According to TM, L12 NiPt3 (Pm-3m, no. 221) has a mean atomic volume of 14 Å³/atom. According to rVV10, orthorhombic ordered LuSBr0.5I0.5 (Pmm2, no. 25) has a bulk elastic modulus of 27 GPa. According to r2SCAN+D3(BJ), triclinic ordered Al0.75Ga0.25Se2 (P1, no. 1) has a hole eff. mass (directional harmonic avg.) of 1.960 m_e, a highest Γ-point phonon frequency of the simulation cell of 452.7 1/cm and an excess enthalpy over a mechanical mixture of P-1 GaSe2 and P-1 AlSe2 of 1.131 meV atom⁻¹. According to HSE, tetragonal ordered Sn0.5Ge0.5O2 (I-4m2, no. 119) (-1% biaxial strain in the (001) plane) has a calculated electronic band gap of 3.2 eV. According to GGA-PBEsol, orthorhombic C2HfNbTa (Imm2, no. 44) (+2% biaxial strain in the (001) plane, other dimensions held) has a mean density of states in a window of roughly ±0.2 eV centred on E_F of 0.328 states/eV per atom, a ΔE vs. the undeformed cell of 19.86 meV atom⁻¹ and a half-trace of the in-plane stress tensor (compression negative) of 11.11 GPa. At the HSE12 level, monoclinic Cd5MgTe7Zn (Cm, no. 8) (at 2 GPa) shows a calculated electronic band gap of 2.2 eV. According to GGA-PBEsol, rhombohedral AuCa2P (R3m, no. 160) (remark: doubtful: the gap is so narrow that the bands may be inverted) has a hole eff. mass (directional harmonic avg.) of 0.572 m_e. At the GGA-PBEsol level, tetragonal AlHfS (P4/nmm, no. 129) shows a bulk elastic modulus of 125 GPa. At the r²SCAN level, tetragonal F2Sr2Te2Zn (P-4m2, no. 115) (+1.2% biaxial strain in the (100) plane) shows a calculated electronic band gap of 2.1 eV. At the OFR2 level, tetragonal SiVZr (P4/nmm, no. 129) shows a mean density of states in a window of roughly ±0.2 eV centred on E_F of 0.480 states/eV per atom. According to HSE, CaPt5Bi6 (R32) has a calculated electronic band gap of 0.0 eV. According to HSE, zinc-blende CdS (F-43m) (+1% biaxial strain in the (110) plane, other dimensions held) has a calculated electronic band gap of 1.8 eV. When unstrained CdS (zincblende, F-43m) is measured, the band gap is 2.53 eV (300 K, direct). At the HSE06+D3(BJ) level, hexagonal ordered Ge0.5Si0.5C (P-6m2, no. 187) (at 3 GPa) shows a calculated electronic band gap of 2.0 eV. At the r2SCAN+D3(BJ) level, trigonal S4Se2Sn2Zr (P3m1, no. 156) (+1.5% uniaxial strain along [11-20]) (remark: without LO-TO splitting) shows a highest Γ-point phonon frequency of 345 1/cm. According to r²SCAN, monoclinic AgNaS4Y2 (Pm, no. 6) has a low-frequency dielectric constant of 15. According to HSE, orthorhombic Ag2Ti (Cmcm, no. 63) (remark: not the ground state; doubtful: it includes the strain energy of another functional's geometry) has an E_form of 0.1 eV atom⁻¹.